Simulation summary

[r2SCAN+rVV10 with HSE06 band edges] tetragonal SmSF (001) covered by tetragonal SnF4 (001) (remark: 4f levels left out): valence offset (film less substrate) = -6.15 eV, conduction offset (film less substrate) = -2.65 eV
[DFT (r2SCAN)] SrMgGe in No. 129: bulk modulus = 44 GPa